DFT results

formula; space group; case; method; remark; surface energy γ [J/m2]; experimental value
(010) BiBrCdO₂ surface; P2₁/m; 6.3 Å film; PBE+D3(BJ); doubtful: it includes the strain energy of another functional's geometry; 0.62; -
(111) 3C-Ag surface; -; 21.5 Å film; LDA; doubtful: it includes the strain energy of another functional's geometry; 1.14; Ag (Fm-3m): mean surface energy 1.14 J/m² (crystal-vapor)
(110) zinc-blende AsGa surface; -; 10.0 Å film; Tersoff (force field); -; 0.92; surface energy 0.73 J/m² (single crystal, (110) face, indentation bend fracture)
(001) rock-salt HfN surface; -; 9.0 Å film; PBEsol; -; 1.77; -